* 21R-silicon carbide, uniaxially strained by -2% along [1-100]: DFT (PBEsol) calculated minimum direct band gap 2.791 eV [experiment: unstrained SiC (3C, F-43m): smallest direct gap 6.0 eV (298 K)]
* Zr4HfSiN2 (P-6m2), +2.4% isotropic strain within the (0001) plane: r2SCAN meta-GGA a 3.328 Å, c 14.34 Å, density ρ 7.239 g cm⁻³, mean nearest-neighbor separation 2.478 Å, minimum distance from N to its nearest neighbors 2.294 Å, maximum first-shell N–neighbour separation r_max 2.308 Å
* HfSSe (C2/m): r2SCAN+D3(BJ) minimum distance from Se to its nearest neighbors 2.655 Å, maximum first-shell Se–neighbour separation r_max 2.668 Å
* IrRuZnGa (F-43m), +2% isotropic strain within the (110) plane: r2SCAN meta-GGA average volume per atom 14 Å³ per atom